DFT results

| Crystal | Space group | Functional | Result |
|---|---|---|---|
| YAg<sub>3</sub>Se<sub>3</sub> (yttrium silver selenide) | R-3 | HSE06 | theoretical least direct gap 1.61 eV; theoretical band gap with spin-orbit coupling 1.49 eV; theoretical least direct gap with spin-orbit coupling 1.49 eV |
| NaMg<sub>2</sub>Se<sub>2</sub>O<sub>7</sub>H | Pnma | r²SCAN | theoretical least direct gap 5.07 eV |
| Rb2LiSbCl6 | Fm-3m | HSE06 | theoretical least direct gap 4.19 eV; theoretical band gap with spin-orbit coupling 3.51 eV; theoretical least direct gap with spin-orbit coupling 4.08 eV |
| KPbVO5 | C2/c | HSE06 | theoretical least direct gap 2.80 eV; theoretical band gap with spin-orbit coupling 2.69 eV; theoretical least direct gap with spin-orbit coupling 2.80 eV |